Computed values

We ran DFT-LDA on MgZnO2 (R-3m) and found that its total energy with respect to the Cmmm (form 1) structure is -51.79 meV per atom.